First-principles data

hybrid DFT (HSE06) gives a neutral Sc interstitial in Sc3Se (Pnma) (32-atom cell) a near-Fermi-level density of states (DOS, window half-width ≈ 0.4 eV) of 0.615 states/eV per atom.

HISS gives the Sc2S2Te (010) surface (Immm) (7.6 Å thick layer) a theoretical bandgap of 2.4 eV.

DFT (r2SCAN) predicts that La3NiBi (R-3m) has a cell length a of 7.669 Å, a lattice parameter c of 9.409 Å, a ρ of 7.114 g/cm^3, an average nearest-neighbour interatomic distance of 2.937 Å and a mean separation ⟨d⟩ between nickel and its 6 closest neighbors of 2.713 Å.

EAM (force field) predicts that CoNi2Al2 (R-3m) has a mean atomic volume of 12 Å3/atom.